HSEsol predicts that the (100) surface plane of GaAuMg2Sr (space group I4mm, no. 107) (t_film = 6.6 Å) has a vacuum work function of 3.28 eV.

DFT-LDA gives the (100) surface of CoAl3 (space group P42/mnm) (6.2 Å film) a vacuum work function of 4.48 eV.